[transition-state theory on optB88-vdW//r2SCAN+rVV10] amorphous SiO2 with 4.1 OH per nm², reaction OH* + pyrrole → NC4H4* + H2O, 1.45 nm² cell, gas at 10 Pa (remark: r2SCAN+rVV10 missed its lab check on sticking probabilities; an approximate top, which may be no true saddle; one patch of a glass that a learned potential made; the adsorbed and transition states count from slightly different forms of the surface; the slab has a lower form): Arrhenius activation energy of the reaction from the adsorbed state at 250 °C = 1.61 eV, log10 of the rate constant from the adsorbed state in s⁻¹ at 250 °C = -3.9